| Formula | Symmetry | Case | Functional | Shear stress based on instantaneous area at a shear strain γ of 1.4% [GPa] | Shear stress based on instantaneous area at a shear strain γ of 3.5% [GPa] | Shear stress based on instantaneous area at a shear strain γ of 7% [GPa] | Shear stress based on instantaneous area at a shear strain γ of 8.8% [GPa] |
|---|---|---|---|---|---|---|---|
| Al$_{2}$Pt | Fm$\bar{3}$m | fluorite phase, (111)[1$\bar{1}$0] shear deformation with the remaining strain components free to relax | RPBE | 0.47 | 1.15 | 2.13 | 2.44 |